[PBEsol on HSE06 geometries] 4H-silicon carbide, F–Ga complex (FC–GaSi), 4H polytype, charge +1, spin 1/2, on the hexagonal site of Si and the quasi-cubic site of C, about C1 symmetry, nucleus: Si with 4 C at 1.84 to 1.90 Å, 3.14 Å from the atom with the most spin (remark: this charge is never the stable one): integrated spin magnetization in the atom's Voronoi volume = 0.016 electrons
[r2SCAN on HSE06 geometries] HfO2 (Pca21), Sr on Hf's site next to Ta on Hf's site, charge 0, spin 1/2, about C1 symmetry, nucleus: Sr with 8 O at 2.31 to 3.05 Å, part of the defect, 2.32 Å from the atom with the most spin (remark: this charge is never the stable one; the electron may be partly the host's own): integrated spin magnetization in the atom's Voronoi volume = 0.021 electrons